Simulation summary

DFT (r2SCAN) gives RbSn (I41/acd) a r2SCAN-BTE κl ∥ a at 300 K of 0.29 W m-1 K-1, a lattice thermal cond. κ_latt ∥ b (T = 300 K, r2SCAN, Boltzmann eq.) of 0.29 W m-1 K-1, a r2SCAN BTE lattice thermal conductivity along c at 300 K of 0.28 W m-1 K-1, a phonon mean free path at which the normalized cumulative κL reaches 0.5 (BTE with r2SCAN, T = 300 K) of 12.5 nm, an average lattice thermal conductivity κL at 300 K without isotope scattering (Boltzmann transport equation, r2SCAN) of 0.29 W m-1 K-1 and a fractional four-phonon contribution to the inverse lifetime of heat-carrying phonons at 300 K from Boltzmann transport theory at the r2SCAN level of 9.6 %. strained cells' stresses (r2SCAN) predicts that BeSnP2 (I-42d) has a P-wave modulus (AMSET input) of 150 GPa.